Calculations on SnWO5 (Pmc21) with DFT-PBEsol yield a hole mass (harmonic mean over directions) of 4.437 m_e.
With DFT (LDA), we obtain for a 2D sheet of S2 Se4 Sn3 (Cm) (1-layer slab) (remark: doubtful) an electron affinity of 5.26 eV.
With r²SCAN+rVV10, we obtain for a 2D sheet of Bi2 Mn1 Te4 (R3̄m) (2-layer) (remark: not the ground state) an ionization energy of 4.75 eV.
Calculations on the (001) face of Bi1 Sn1 (Cmce) (6.5 Å thick film) with DFT-PBEsol yield a surface energy of 0.38 J/m².